{"formula": "tetragonal Ca₂AsH", "sg": "#129", "case": "at the lattice parameters of Ca₂SbH", "xc": "DFT-PBEsol", "elastic tensor component C33 [GPa]": 70.89, "elastic tensor component C44 [GPa]": 21.40, "νH": 0.191}
{"formula": "Zr6PdBi2", "sg": "P-62m", "xc": "DFT-PBEsol", "elastic tensor component C33 [GPa]": 165.7, "elastic tensor component C44 [GPa]": 71.10, "νH": 0.285, "longitudinal wave velocity of the polycrystalline aggregate [km s⁻¹]": 4.662, "polycrystalline transverse sound velocity [km s⁻¹]": 2.555, "elastic Debye temperature θD [K]": 302.3}
{"formula": "rhombohedral LuAlB₂O₆", "sg": "#148", "xc": "DFT-PBEsol", "elastic tensor component C33 [GPa]": 229.7, "elastic tensor component C44 [GPa]": 81.71, "νH": 0.285, "longitudinal wave velocity of the polycrystalline aggregate [km s⁻¹]": 7.403, "polycrystalline transverse sound velocity [km s⁻¹]": 4.062, "elastic Debye temperature θD [K]": 636.9}
{"formula": "Pd6CoSi7", "sg": "P4/mmm", "xc": "DFT-PBEsol", "elastic tensor component C33 [GPa]": 211.5, "elastic tensor component C44 [GPa]": 45.84, "νH": 0.410, "longitudinal wave velocity of the polycrystalline aggregate [km s⁻¹]": 5.364, "polycrystalline transverse sound velocity [km s⁻¹]": 2.099, "elastic Debye temperature θD [K]": 298.9}
{"formula": "rhombohedral TlVF₆", "sg": "#148", "case": "at the lattice parameters of TlCrF₆", "xc": "hybrid DFT (HSE06)", "remark": "doubtful", "elastic tensor component C33 [GPa]": 71.08, "elastic tensor component C44 [GPa]": 8.77, "νH": 0.365, "longitudinal wave velocity of the polycrystalline aggregate [km s⁻¹]": 3.049, "polycrystalline transverse sound velocity [km s⁻¹]": 1.405, "elastic Debye temperature θD [K]": 193.8}
{"formula": "RbIF6", "sg": "R-3m", "xc": "DFT-PBEsol", "elastic tensor component C33 [GPa]": 25.58, "elastic tensor component C44 [GPa]": 4.47, "median optical excitation energy [eV]": 7.766, "νH": 0.305, "longitudinal wave velocity of the polycrystalline aggregate [km s⁻¹]": 2.506, "polycrystalline transverse sound velocity [km s⁻¹]": 1.327}
{"formula": "hexagonal HgScAu", "sg": "#189", "xc": "HISS", "elastic tensor component C33 [GPa]": 115.0, "elastic tensor component C44 [GPa]": 41.29, "νH": 0.330, "longitudinal wave velocity of the polycrystalline aggregate [km s⁻¹]": 3.582, "polycrystalline transverse sound velocity [km s⁻¹]": 1.803, "elastic Debye temperature θD [K]": 221.5}
{"formula": "tetragonal In₂MoO₆", "sg": "#121", "xc": "hybrid DFT (HSE06)", "elastic tensor component C33 [GPa]": 249.5, "elastic tensor component C44 [GPa]": 43.11, "νH": 0.352, "longitudinal wave velocity of the polycrystalline aggregate [km s⁻¹]": 6.016, "polycrystalline transverse sound velocity [km s⁻¹]": 2.871, "elastic Debye temperature θD [K]": 410.4}
{"formula": "TaAu6Sb", "sg": "P4/mmm", "case": "on the lattice of TaPd6Sb", "xc": "hybrid DFT (HSE06)", "elastic tensor component C33 [GPa]": 327.7, "elastic tensor component C44 [GPa]": 34.94, "νH": 0.461, "longitudinal wave velocity of the polycrystalline aggregate [km s⁻¹]": 4.245, "polycrystalline transverse sound velocity [km s⁻¹]": 1.142, "elastic Debye temperature θD [K]": 155.0}
{"formula": "tetragonal ZrCu₄Al₈", "sg": "#139", "xc": "DFT-PBEsol", "elastic tensor component C33 [GPa]": 222.1, "elastic tensor component C44 [GPa]": 54.63, "νH": 0.276, "longitudinal wave velocity of the polycrystalline aggregate [km s⁻¹]": 6.435, "polycrystalline transverse sound velocity [km s⁻¹]": 3.583, "elastic Debye temperature θD [K]": 488.0}
{"formula": "La2Pd4P3", "sg": "I-4m2", "xc": "hybrid DFT (HSE06)", "elastic tensor component C33 [GPa]": 227.8, "elastic tensor component C44 [GPa]": 46.63, "νH": 0.317, "longitudinal wave velocity of the polycrystalline aggregate [km s⁻¹]": 5.060, "polycrystalline transverse sound velocity [km s⁻¹]": 2.619, "elastic Debye temperature θD [K]": 328.8}
{"formula": "tetragonal Hg₂SnGeP₄", "sg": "#82", "xc": "DFT (r2SCAN)", "elastic tensor component C33 [GPa]": 99.53, "elastic tensor component C44 [GPa]": 49.13, "νH": 0.279, "longitudinal wave velocity of the polycrystalline aggregate [km s⁻¹]": 4.364, "polycrystalline transverse sound velocity [km s⁻¹]": 2.417, "elastic Debye temperature θD [K]": 278.3}
{"formula": "hexagonal TiWInC", "sg": "#186", "xc": "DFT-PBEsol", "elastic tensor component C33 [GPa]": 300.8, "elastic tensor component C44 [GPa]": 114.7, "νH": 0.237, "longitudinal wave velocity of the polycrystalline aggregate [km s⁻¹]": 5.607, "polycrystalline transverse sound velocity [km s⁻¹]": 3.290, "elastic Debye temperature θD [K]": 447.2}
{"formula": "infinite-layer SrNiO₂", "xc": "DFT (r2SCAN)", "elastic tensor component C33 [GPa]": 183.3, "elastic tensor component C44 [GPa]": 63.09, "max. atomic spin moment ms [μ_B]": 0.901}
{"formula": "tetragonal Ba₂RuCdN", "sg": "#123", "xc": "DFT-PBEsol", "elastic tensor component C33 [GPa]": 271.3, "elastic tensor component C44 [GPa]": 23.63, "νH": 0.297, "longitudinal wave velocity of the polycrystalline aggregate [km s⁻¹]": 3.862, "polycrystalline transverse sound velocity [km s⁻¹]": 2.074, "elastic Debye temperature θD [K]": 236.0}
{"formula": "chalcopyrite copper aluminum diselenide", "sg": "#122", "xc": "AM05", "elastic tensor component C33 [GPa]": 97.63, "elastic tensor component C44 [GPa]": 37.40, "νH": 0.335, "longitudinal wave velocity of the polycrystalline aggregate [km s⁻¹]": 4.802, "polycrystalline transverse sound velocity [km s⁻¹]": 2.394, "elastic Debye temperature θD [K]": 286.7}
{"formula": "tetragonal CdLi₂SiTe₄", "sg": "#121", "xc": "vdW-DF-cx", "elastic tensor component C33 [GPa]": 34.17, "elastic tensor component C44 [GPa]": 8.98, "νH": 0.353, "longitudinal wave velocity of the polycrystalline aggregate [km s⁻¹]": 3.037, "polycrystalline transverse sound velocity [km s⁻¹]": 1.447, "elastic Debye temperature θD [K]": 154.6}
{"formula": "tetragonal lithium tetrachlorogallate", "sg": "#82", "xc": "DFT-PBEsol", "elastic tensor component C33 [GPa]": 11.33, "elastic tensor component C44 [GPa]": 5.32, "νH": 0.272, "longitudinal wave velocity of the polycrystalline aggregate [km s⁻¹]": 2.033, "polycrystalline transverse sound velocity [km s⁻¹]": 1.137, "elastic Debye temperature θD [K]": 125.5}
{"formula": "tetragonal TiAl₄", "sg": "#87", "xc": "DFT (r2SCAN)", "elastic tensor component C33 [GPa]": 168.6, "elastic tensor component C44 [GPa]": 69.38, "νH": 0.303}
{"formula": "tetragonal Ca₂MgAuN", "sg": "#123", "xc": "DFT-PBEsol", "elastic tensor component C33 [GPa]": 130.6, "elastic tensor component C44 [GPa]": 34.58, "νH": 0.267, "longitudinal wave velocity of the polycrystalline aggregate [km s⁻¹]": 4.634, "polycrystalline transverse sound velocity [km s⁻¹]": 2.612, "elastic Debye temperature θD [K]": 321.7}
{"formula": "rhombohedral Ru₃Ir₂Ni₂", "sg": "#166", "xc": "DFT-PBEsol", "elastic tensor component C33 [GPa]": 591.5, "elastic tensor component C44 [GPa]": 149.8, "νH": 0.263, "longitudinal wave velocity of the polycrystalline aggregate [km s⁻¹]": 6.124, "polycrystalline transverse sound velocity [km s⁻¹]": 3.473, "elastic Debye temperature θD [K]": 490.4}
{"formula": "trigonal In₆Se₅S", "sg": "#156", "xc": "rev-vdW-DF2", "elastic tensor component C33 [GPa]": 32.32, "elastic tensor component C44 [GPa]": 9.92, "νH": 0.269}
{"formula": "hexagonal zirconium ditelluride", "sg": "#186", "xc": "HSE06+D3(BJ)", "elastic tensor component C33 [GPa]": 64.81, "elastic tensor component C44 [GPa]": 17.61, "νH": 0.221}
{"formula": "rhombohedral carbonyl sulfide", "sg": "#160", "xc": "vdW-DF3-opt1", "elastic tensor component C33 [GPa]": 40.10, "elastic tensor component C44 [GPa]": 2.92, "νH": 0.270}
{"formula": "rhombohedral MgSn₂As₂", "sg": "#166", "xc": "DFT (r2SCAN)", "elastic tensor component C33 [GPa]": 71.31, "elastic tensor component C44 [GPa]": 31.76, "νH": 0.252, "longitudinal wave velocity of the polycrystalline aggregate [km s⁻¹]": 4.012, "polycrystalline transverse sound velocity [km s⁻¹]": 2.310, "elastic Debye temperature θD [K]": 264.2}
{"formula": "tetragonal magnesium telluride", "sg": "#87", "xc": "DFT (r2SCAN)", "elastic tensor component C33 [GPa]": 93.70, "elastic tensor component C44 [GPa]": 6.35, "νH": 0.381, "longitudinal wave velocity of the polycrystalline aggregate [km s⁻¹]": 3.401, "polycrystalline transverse sound velocity [km s⁻¹]": 1.489, "elastic Debye temperature θD [K]": 158.6}
{"formula": "tetragonal LaCoSb", "sg": "#109", "xc": "hybrid DFT (HSE06)", "remark": "doubtful: it relaxed to a cell whose proportions differ from the given one's by over 8%", "elastic tensor component C33 [GPa]": 163.5, "elastic tensor component C44 [GPa]": 34.34, "νH": 0.319, "longitudinal wave velocity of the polycrystalline aggregate [km s⁻¹]": 4.284, "polycrystalline transverse sound velocity [km s⁻¹]": 2.208, "elastic Debye temperature θD [K]": 257.9}
{"formula": "Rb2SCl4", "sg": "I4/mmm", "xc": "DFT (r2SCAN)", "elastic tensor component C33 [GPa]": 23.27, "elastic tensor component C44 [GPa]": 8.10, "νH": 0.259, "longitudinal wave velocity of the polycrystalline aggregate [km s⁻¹]": 2.995, "polycrystalline transverse sound velocity [km s⁻¹]": 1.707, "elastic Debye temperature θD [K]": 176.9}
{"formula": "trigonal La₂SnBr₂", "sg": "#164", "xc": "rev-vdW-DF2", "elastic tensor component C33 [GPa]": 20.50, "elastic tensor component C44 [GPa]": 15.33, "νH": 0.267}
{"formula": "tetragonal Y₂ZrO₂", "sg": "#139", "xc": "DFT (r2SCAN)", "elastic tensor component C33 [GPa]": 80.79, "elastic tensor component C44 [GPa]": 22.98, "νH": 0.274, "longitudinal wave velocity of the polycrystalline aggregate [km s⁻¹]": 4.843, "polycrystalline transverse sound velocity [km s⁻¹]": 2.704, "elastic Debye temperature θD [K]": 318.9}
{"formula": "trigonal Cs₂LiRhF₆", "sg": "#164", "xc": "LDA+U", "elastic tensor component C33 [GPa]": 86.78, "elastic tensor component C44 [GPa]": 9.99, "νH": 0.326, "longitudinal wave velocity of the polycrystalline aggregate [km s⁻¹]": 3.467, "polycrystalline transverse sound velocity [km s⁻¹]": 1.762, "elastic Debye temperature θD [K]": 236.2}
{"formula": "rhombohedral Mg₄Pt₂PdAg", "sg": "#166", "xc": "DFT (r2SCAN)", "elastic tensor component C33 [GPa]": 197.3, "elastic tensor component C44 [GPa]": 27.76, "νH": 0.367, "longitudinal wave velocity of the polycrystalline aggregate [km s⁻¹]": 4.070, "polycrystalline transverse sound velocity [km s⁻¹]": 1.864, "elastic Debye temperature θD [K]": 247.8}